Simulation summary

compound & method & remark & E$_a$ relative to separately adsorbed reactants [eV] \\
\hline
surface reaction CH$_3$C(CH)CHC(C)CH$_2$* + O* ⟶ CH$_3$C(C)CHC(C)CH$_2$* + OH* on the Ru(10$\bar{1}$5) slab & rev-vdW-DF2 & this method missed its lab check; a much lower path may exist & 1.88 \\